First-principles data

formula	functional	remark	result
Cp adsorbed on Al/Ni-terminated NiAl(110)	rev-vdW-DF2	-	net Bader charge on the adsorbate -0.89 e; work function change on adsorption (one adsorbate per 0.94 nm²) -0.81 eV; highest harmonic wavenumber of the adsorbate 3101 cm-1
SiH$_{4}$* + I* → SiH$_{3}$* + HI* on Si-terminated NbSi$_{2}$(10$\bar{1}$2)	harmonic transition-state theory on optB88-vdW//rev-vdW-DF2	the same calculation in rev-vdW-DF2 missed its lab check on barriers; a lower path, on which other bonds change too, may exist	log10 of the forward rate constant in s⁻¹ (200 °C, per site at unit coverages) -2.5; log10 of the forward rate constant in s⁻¹ (300 °C, per site at unit coverages) 0.3; log10 of the forward rate constant in s⁻¹ (400 °C, per site at unit coverages) 2.4; log10 of the backward rate constant in s⁻¹ (300 °C, per site at unit coverages) 9.4